First-principles data

Within HSE06, a (100)-oriented surface of tetragonal LaRuIrB₂ (I4̄m2) (slab thickness = 3.9 Å) is found to have a work function of 4.60 eV. Within PBEsol, a (101̄0)-oriented surface of rhombohedral SrNiSi₂ (R3̄m) (slab thickness = 6.7 Å) is found to have a work function of 3.64 eV. A (101)-oriented surface of tetragonal Nb₂Ru₃Al (P4/mmm) (slab thickness = 11.7 Å) was studied in PBEsol, where its work function equals 3.72 eV. A (100)-oriented surface of tetragonal MnFeAl₂ (I4̄m2) (slab thickness = 3.6 Å) was studied in TASK (remark: doubtful), where its work function equals 3.64 eV. The (100) surface of Au5Ag4 (I4/mmm) (8.6 Å film) was studied in PBEsol (remark: doubtful), where its work function equals 4.80 eV. A (110)-oriented surface of tetragonal ordered YTe₀.₅Se₀.₅ (P4mm) (slab thickness = 11.6 Å) was studied in r2SCAN, where its work function equals 2.98 eV. Within BLYP, the (010) surface of PdNi2Ge2 (Pm) (5.5 Å film) is found to have a work function of 4.25 eV. Within HSE12s, the (101) surface of CaFe2Si2 (I4/mmm) (3.6 Å film) is found to have a work function of 4.98 eV.